Calculations on a Ga atom (neighbours O at 1.80, 1.82, 1.85 and 1.90 Å; nearest metal Zn at 3.13 Å; 6.89 Å from the defect) at an O vacancy holding one H (charge 0; as H on metal; the missing O was bonded to 4 Zn; nearest metals Zn at 1.8 Å, Zn at 2.2 Å, Zn at 2.8 Å, Zn at 2.9 Å and In at 3.4 Å) in amorphous phase of In-Ga-Zn-O with 1:3:6 cation stoichiometry with r2SCAN meta-GGA (remark: not checked against measurements; a learned potential made the glass; it may ionize in a larger cell; this method's Ga and In couplings were 30 to 70% too small in two measured radicals; the isotropic part lacks core polarization; this form is never the stable one in HSE06) yield a Ga-69 isotropic HFCC of 132 MHz, a smallest-magnitude principal value of the ⁶⁹Ga hyperfine tensor of 128 MHz, a ⁶⁹Ga hyperfine principal value (intermediate in magnitude) of 128 MHz and a principal ⁶⁹Ga hyperfine coupling constant of largest magnitude of 142 MHz.
Calculations on a Ga atom (neighbours O at 1.88, 1.90 and 1.92 Å; nearest metal Ga at 2.81 Å; 1.78 Å from the defect) with the most spin in its sphere at an O vacancy with two H 3.0 Å away (charge +1; as H2; the missing O was bonded to 1 Ga and 2 Zn; the metals nearest to the vacant site are Ga at 1.8 Å, Zn at 2.6 Å, Zn at 2.8 Å, In at 3.1 Å and Ga at 3.7 Å) in amorphous InGaZnO4 of low density (4.75 g/cm³) with r2SCAN meta-GGA (remark: not checked against measurements; a learned potential made the glass; the structure isn't a minimum in HSE06; this method's Ga and In couplings were 30 to 70% too small in two measured radicals; the isotropic part lacks core polarization; this form is never the stable one in HSE06) yield a Ga-69 isotropic HFCC of 2963 MHz, a smallest-magnitude principal value of the ⁶⁹Ga hyperfine tensor of 2889 MHz, a ⁶⁹Ga hyperfine principal value (intermediate in magnitude) of 2891 MHz and a principal ⁶⁹Ga hyperfine coupling constant of largest magnitude of 3109 MHz.
Calculations on a Ga atom (neighbours O at 1.94, 1.94, 2.00 and 2.09 Å; nearest metal Zn at 2.90 Å; 1.97 Å from the defect) with the most spin in its sphere at an O vacancy with two H 2.4 and 2.7 Å away (charge +1; as H2; the missing O was bonded to 1 In, 1 Ga and 1 Zn; the metals nearest to the vacant site are Ga at 2.0 Å, Zn at 2.0 Å, In at 2.9 Å, Ga at 3.1 Å and Ga at 3.2 Å) in amorphous In-Ga-Zn oxide (In:Ga:Zn = 1:2:1) with LAK on r2SCAN geometries (remark: not checked against measurements; a learned potential made the glass; the isotropic part lacks core polarization; this form is never the stable one in HSE06) yield a Ga-69 isotropic HFCC of 2074 MHz, a smallest-magnitude principal value of the ⁶⁹Ga hyperfine tensor of 2001 MHz, a ⁶⁹Ga hyperfine principal value (intermediate in magnitude) of 2002 MHz and a principal ⁶⁹Ga hyperfine coupling constant of largest magnitude of 2219 MHz.
Calculations on a Ga atom (neighbours O at 1.78, 1.79 and 1.87 Å; nearest metal Ga at 2.73 Å; 1.78 Å from the defect) at an O vacancy with one H 3.9 Å away (charge 0; as H on metal; the missing O was bonded to 1 In and 2 Ga; the metals nearest to the vacant site are Ga at 1.8 Å, In at 1.8 Å, Ga at 2.3 Å, In at 3.3 Å and Ga at 3.5 Å) in amorphous indium gallium oxide with an atomic In:Ga ratio of 1:5 with HSE06 on r2SCAN geometries (remark: not checked against measurements; a learned potential made the glass; this method's Ga and In couplings were 30 to 70% too small in two measured radicals; the isotropic part lacks core polarization; this form is never the stable one in HSE06) yield a Ga-69 isotropic HFCC of 415 MHz, a smallest-magnitude principal value of the ⁶⁹Ga hyperfine tensor of 373 MHz, a ⁶⁹Ga hyperfine principal value (intermediate in magnitude) of 381 MHz and a principal ⁶⁹Ga hyperfine coupling constant of largest magnitude of 493 MHz.